DFT results

We ran DFT (r2SCAN) on an In atom (bonded to 6 O; 3.64 Å from the defect) at an O vacancy (charge 0; the missing O was bonded to 1 In, 1 Ga and 1 Zn; nearest metals Ga at 1.7 Å, Zn at 1.8 Å, In at 2.4 Å, Zn at 3.2 Å and In at 3.4 Å) in amorphous InGaZnO4 (remark: not checked against measurements; a learned potential made the glass; with the core hole its sign may differ) and found that its initial-state In 1s binding-energy shift (relative to its element's mean in the defect-free film) is -0.40 eV and its initial-state In 1s binding-energy shift (relative to the same atom without the defect) is -0.14 eV.